{"formula": "TaWMo2", "sg": "P4/mmm", "case": "(110) surface, 6.7 Å film", "xc": "HSE06", "remark": "doubtful", "density of states within about 0.2 eV of the Fermi level [states/eV per atom]": 0.791}
{"formula": "Pd1 Sc1", "case": "(110)-oriented film, thickness t ≈ 9 Å", "xc": "LDA", "density of states within about 0.2 eV of the Fermi level [states/eV per atom]": 0.819}
{"formula": "Al1 Au2 Zr1(110) slab", "sg": "Fm-3m", "case": "7.0 Å thin film", "xc": "HSE06", "density of states within about 0.2 eV of the Fermi level [states/eV per atom]": 0.610}
{"formula": "La1 Pt2 Y1(010) slab", "sg": "Amm2", "case": "11.5 Å thin film", "xc": "MS-B86bl", "density of states within about 0.2 eV of the Fermi level [states/eV per atom]": 0.756}
{"formula": "O4 Sr2 Ta1", "sg": "I4/mmm", "xc": "HSE06", "density of states within about 0.2 eV of the Fermi level [states/eV per atom]": 0.301}
{"formula": "Al1 Cu2 Zr5(100) slab", "sg": "I4/mmm", "case": "8.6 Å thin film", "xc": "HSEsol", "density of states within about 0.2 eV of the Fermi level [states/eV per atom]": 0.801}
{"formula": "Ti3S", "sg": "Cmcm", "xc": "r2SCAN", "density of states within about 0.2 eV of the Fermi level [states/eV per atom]": 0.680}
{"formula": "Ni8 Ti1(100) slab", "sg": "I4/mmm", "case": "3.7 Å thin film", "xc": "r2SCAN", "density of states within about 0.2 eV of the Fermi level [states/eV per atom]": 1.097, "spin polarisation near the Fermi level [%]": -62.02, "largest spin moment on one atom [μB]": 0.844}
{"formula": "Co1 Mn2 V3", "sg": "P4/mmm", "xc": "optPBE-vdW", "density of states within about 0.2 eV of the Fermi level [states/eV per atom]": 0.736, "spin polarisation near the Fermi level [%]": 46.10, "largest spin moment on one atom [μB]": 1.046}
{"formula": "In3 Zr1(100) slab", "sg": "I4/mmm", "case": "6.3 Å thin film", "xc": "HSE06", "remark": "doubtful", "density of states within about 0.2 eV of the Fermi level [states/eV per atom]": 0.542}
{"formula": "Pt2ZnGe2", "case": "(11-20) film, about 9 Å thick (on the ordered crystal's own axes), with Ag for the outermost Pt", "xc": "HSE06", "density of states within about 0.2 eV of the Fermi level [states/eV per atom]": 0.330}
{"formula": "Cu3 Ni4 Zn1(100) slab", "sg": "I4/mmm", "case": "7.9 Å thin film", "xc": "PBEsol", "remark": "doubtful", "density of states within about 0.2 eV of the Fermi level [states/eV per atom]": 1.493}
{"formula": "Mg3Ga", "case": "(111) film, about 12 Å thick, with Y for the outermost Ga", "xc": "SCAN+rVV10", "density of states within about 0.2 eV of the Fermi level [states/eV per atom]": 0.660}
{"formula": "Al2 Ir1 Ti1(100) slab", "sg": "I-4m2", "case": "11.7 Å thin film", "xc": "rVV10", "density of states within about 0.2 eV of the Fermi level [states/eV per atom]": 0.527}
{"formula": "MgRu2Al3", "case": "(110) film, about 9 Å thick (on the ordered crystal's own axes), with Ga for the outermost Al", "xc": "r2SCAN", "density of states within about 0.2 eV of the Fermi level [states/eV per atom]": 0.393}
{"formula": "Ag2 Ru1 Sc3", "sg": "P4/mmm", "xc": "r2SCAN", "density of states within about 0.2 eV of the Fermi level [states/eV per atom]": 0.641}
{"formula": "Mg4 Sr1", "sg": "I4/m", "xc": "vdW-DF-cx", "density of states within about 0.2 eV of the Fermi level [states/eV per atom]": 0.481}
{"formula": "Nb2WCrC2", "sg": "P4mm", "case": "(110) surface, 11.1 Å film", "xc": "r2SCAN", "density of states within about 0.2 eV of the Fermi level [states/eV per atom]": 0.582}
{"formula": "Ti4CuGa5", "sg": "P4/m", "xc": "r2SCAN+D3(BJ)-ATM", "density of states within about 0.2 eV of the Fermi level [states/eV per atom]": 0.563}
{"formula": "Nb1 Sn1 Ta1(100) slab", "sg": "I4mm", "case": "12.3 Å thin film", "xc": "LDA", "density of states within about 0.2 eV of the Fermi level [states/eV per atom]": 0.690}
{"formula": "La1 P5 Y4(001) slab", "sg": "Immm", "case": "10.0 Å thin film", "xc": "r2SCAN", "density of states within about 0.2 eV of the Fermi level [states/eV per atom]": 0.207}
{"formula": "In1 Nb4 Se4 Te4(001) slab", "sg": "F-43m", "case": "11.0 Å thin film", "xc": "r2SCAN", "density of states within about 0.2 eV of the Fermi level [states/eV per atom]": 0.419}
{"formula": "SrInP", "sg": "Pnma", "case": "(100) surface, 7.4 Å film", "xc": "SCAN+rVV10", "density of states within about 0.2 eV of the Fermi level [states/eV per atom]": 0.362}
{"formula": "CeCoGe", "sg": "P4/nmm", "xc": "PBEsol+SOC", "density of states within about 0.2 eV of the Fermi level [states/eV per atom]": 1.815, "largest spin moment on one atom [μB]": 0.612, "largest orbital moment on one atom, in size [μB]": 0.255}